First-principles data

Ti₂AuAg₃ [#99] | r2SCAN+rVV10 | formation energy: -0.1 eV per atom
hcp iridium [#194] | r²SCAN | elastic constant C33: 635.0 GPa | elastic constant C44: 101.0 GPa | highest zone-centre vibration of the computed cell: 200.3 cm⁻¹ | Poisson's ratio (Hill average): 0.322 | longitudinal speed of sound in a polycrystal: 5.104 km/s | transverse speed of sound in a polycrystal: 2.618 km/s; vs observed: Ir (Fm-3m): transverse speed of sound 3.145 km/s (298 K, quasi-isotropic); Ir (fcc, Fm-3m): Poisson's ratio 0.26 (293 K), longitudinal speed of sound 5380 m/s (293 K)
MgTi5 [P-6m2], at 10 GPa | MACE-MPA-0 (machine-learned potential) | volume: 17 Å³ per atom
LaPtP [#187] | GGA-PBEsol (remark: without LO-TO splitting) | highest zone-center phonon: 270 cm⁻¹
MgBeSi₂P₄ [#82] | PBEsol+D3(BJ) | hole mass (harmonic mean over directions): 0.367 m_e
MgBi₂HfO₆ [#146], +3% [112̄0]/[0001] shear strain | SCAN | calculated band gap: 3.5 eV
CdHgZn₂S₄ [#160], [112̄0] axis strained uniaxially by -1.5% | r2SCAN+D3(BJ) | volume: 22 Å³ per atom
Cs2PdH6 [Fm-3m] | LDA | static dielectric constant: 6
B2Si3GeP2 [C2] | LDA | highest zone-centre vibration of the computed cell: 769.9 cm⁻¹ | energy of mixing from BSi2P and BGe2P in the I-42d structure: 1.323 meV/atom
Ta2Zr2GeSi [P4mm] | vdW-DF3-opt1 | density of states within about 0.2 eV of the Fermi level: 0.679 states/eV per atom
In₂Al₂P₃As [#156], with the lattice vectors of Ga₂Al₂P₃As | r²SCAN (remark: without LO-TO splitting) | highest zone-center phonon: 499 cm⁻¹
MgLa2GeO6 [R-3] | GGA-PBEsol | volume: 12 Å³ per atom